Computed values

We ran r2SCAN ΔSCF on r2SCAN+rVV10 geometries on a C atom (in a molecule with no bond to the surface; bonded to 3 H and S) of intact adsorbed MeSO3H on amorphous SiO2 with 4.1 OH per nm² (coverage 0.69 per nm²) (remark: its lab check passed, but had no case like this; one small patch, and a learned potential made the glass; the surface is metastable, as it has a lower form) and found that its E$_B$(C 1s) (adsorbate-free surface E$_{vac}$ = 0, calibrated to one experimental line) is 290.91 eV. When a C atom (bonded to 2 C and N) of intact adsorbed aniline on Ru(0001)-p(2×2)-O (θ = 1/4, hcp sites) (adsorbed at an areal density of 0.99/nm²) is calculated with RPBE ΔSCF on r2SCAN+rVV10 geometries (remark: its lab check passed, but had no case like this), the carbon 1s electron binding energy below the Fermi level after calibration against a single experimental peak is 285.37 eV. When a C atom (bonded to H, 2 C and Hf; one of 5 alike) of intact adsorbed HfCp(NMe2)3 on monoclinic HfO$_2$($\bar{1}$11) hydroxylated to 2.3 bridged and 2.3 terminal OH groups/nm² (adsorbed at an areal density of 0.76/nm²) is calculated with HSE06 ΔSCF on r2SCAN+rVV10 geometries (remark: its lab check passed, but had no case like this), the E$_B$(C 1s) (adsorbate-free surface E$_{vac}$ = 0, calibrated to one experimental line) is 290.07 eV.